First-principles data

amorphous SiO<sub>2</sub> with 4.1 OH per 100 Å² of surface, reaction [C5H13O2Si]* + Ru(chd)(CO)3 → [C5H13O2Si]Ru(chd)(CO)2* + CO (Ru(chd)(CO)3 = tricarbonyl(1,3-cyclohexadiene)ruthenium) at a full inhibitor layer of trimethoxy(propyl)silane (bound by Si(nPr)(OMe)3 + H* → SiC5H13O2* + CH4O; 2.8 per nm²), 1.45 nm² surface unit cell, gas-phase pressure of 10 Pa by transition-state theory on HSE06-D3(BJ)//r2SCAN+rVV10 (remark: not checked against measurements; an unconfirmed saddle; one patch of a glass that a learned potential made; the slab has a lower form; with estimated vibrations) -> base-10 logarithm of the per-site net rate in s⁻¹ at 150 °C, assuming no competing reactions -18.3, base-10 logarithm of the per-site net rate in s⁻¹ at 250 °C, assuming no competing reactions -14.9, base-10 logarithm of the per-site net rate in s⁻¹ at 350 °C, assuming no competing reactions -12.5